| Formula | Case | Theory | Remark | Result |
|---|---|---|---|---|
| 6-atom Al cluster on Ru(0001), with a full layer of H in fcc hollows | energetically best mounded or standing shape | r2SCAN+rVV10 | - | shortest Al-Al distance in the cluster 2.44 Å; minimum distance to surface H atoms 1.91 Å; μ_spin(cluster), Hirshfeld 0.0 μB; cluster/support interaction energy with the isolated cluster kept at its adsorbed geometry (positive for attraction) 9.45 eV |
| first-order saddle point on the gas-phase protolysis pathway from SiH(CH₃)₃ + HCl to SiHCl(CH₃)₂ + CH₄ | reaction path with 2S+1 = 1 | ωB97X-D3(BJ) | - | interatomic distance R(Si-C) of the cleaving bond 2.16 Å; bond order (Mayer) of the Si–C bond undergoing cleavage 0.59; interatomic distance R(H-Cl) of the cleaving bond 1.78 Å; bond order (Mayer) of the H–Cl bond undergoing cleavage 0.33; forming Si–Cl bond length 2.74 Å; Mayer's bond order for the nascent silicon-chlorine bond 0.33 |
| Cu at the Σ5 (210)[001] symmetric tilt grain boundary in fcc Ir | one solute atom per 0.83 nm² | r2SCAN | this method missed its lab check | solute segregation energy to the lowest-energy site from a substitutional site in bulk Ir (negative if bound) -0.21 eV |
| NH₃-assisted hydrolysis of the Si–H bond of the silicon cluster model Si(SiH₃)₃-H in aqueous solution | 3 additional explicit water molecules, 1 M etchant, associative mechanism | PBE0-D3(BJ)/SMD//B3LYP-D4 | this method missed its lab check; the change with temperature is unreliable | log10 k (Eyring, per bond, k in s⁻¹, 80 °C, 1 M etchant) -2.9 |
| gaseous GaMe2(O2CH) | name: (formato)dimethylgallium | ωB97M-V//ωB97X-D3(BJ) | - | energy of the relaxed cation relative to the cation at the neutral geometry -0.88 eV |
| a-InGaZnO₄ at a low density of 5.24 g/cm³ | In atom (bonded to 5 O; 2.31 Å from the defect) at an O vacancy holding one H (charge -1; as H on metal; the missing O was bonded to 1 In, 1 Ga and 1 Zn; nearest metals Ga at 1.8 Å, Zn at 2.1 Å, In at 2.3 Å, Zn at 2.9 Å and Zn at 3.2 Å) | r2SCAN | such values missed their lab check, which had only other elements; a learned potential made the glass; it may ionize in a larger cell; metals trap two of the electrons, and in HSE06 such forms are almost never as stable as charge +1 | ¹¹⁵In quadrupolar coupling constant C_Q 104 MHz; electric field gradient asymmetry parameter 0.60 |
| GeH₄ adsorbate on a bare β-Ga₂O₃(010) slab | coverage 0.73 × 10¹⁴ cm⁻², molecular state | r2SCAN+rVV10 | not checked against measurements; the surface is metastable, as it has a lower form; at best metastable, as a reacted form is lower in r2SCAN+rVV10 | E_ads (negative for stable adsorption) -0.73 eV |
| α-cristobalite SiO₂(101) with 4.9 Q3 silanols (single Si-OH) per nm² | reaction Y-O-H* + Hf(NMe2)4 → Y-O-Hf(NMe2)3* + HNMe2 (next cycle's ligand exchange; following O-H* + YCp3 → O-Y(C5H5)2* + CpH and then O-Y(C5H5)2* + H2O → O-Y(C5H5)(OH)* + CpH and then O-Y(C5H5)(OH)* + H2O → O-Y(OH)2* + CpH; the grafted Y is bonded to three O and one OH of the surface), cell cross-section 1.63 nm² parallel to the surface | rev-vdW-DF2//r2SCAN+rVV10 | not checked against measurements; a surface group had already gained or lost an atom, unlike in the equation; the reference surface relaxed to a lower form; the starting fragment isn't quite the equation's | adsorption energy prior to reaction, negative for binding -1.43 eV; energy of the adsorbed products relative to the separated reactants, before desorption -2.15 eV |